Be1 F6 Mn1 (#44) was studied in r2SCAN+U, where its mass per unit volume equals 2.90 g/cm^3 and its decomposition energy ΔE_d (compound minus competing phases) equals 15 meV/atom.
Within r²SCAN, K1 La1 Na13 O20 Si4 Tc1 (#1) is found to have a mass per unit volume of 3.12 g/cm^3, a decomposition energy ΔE_d (compound minus competing phases) of 50 meV/atom and a cohesive energy E_c of 4.83 eV/atom.